{"formula": "CdSb2Br2", "sg": "R-3m, no. 166", "xc": "r²SCAN with independent particles and rev-vdW-DF2's gap", "ε_∞ (IPA)": 9.77, "spread of the absorption onset energy E_onset between polarisations [eV]": 0.38}
{"formula": "K4HgAs2", "sg": "R-3m, no. 166", "xc": "an independent-particle absorption spectrum (r²SCAN+rVV10, shifted to HSE06's gap)", "ε_∞ (IPA)": 5.54, "spread of the absorption onset energy E_onset between polarisations [eV]": 0.16, "birefringence value (Δn) at λ = 1310 nm": 0.825, "refractive index at 1310 nm": 2.42, "computed energy of the absorption threshold above the fundamental gap [eV]": 0.66}